First-principles data

## an O vacancy near the interface of La-doped HfO2/SiO2 on Si(001), 0.3 Å into the amorphous SiO2 from interface 3, the second interface of SiO2 with HfO2, total charge 0, reaction: the O vacancy + H2 → 2 H on its cations
HSE06 results
remark: one path at one site in one model; not checked against measurements
energy of the initial state relative to the neutral site alone and H2 in the gas: 0.12 eV
energy of the transition state relative to the neutral site alone and H2 in the gas: 0.28 eV
energy of the final state relative to the neutral site alone and H2 in the gas: -1.05 eV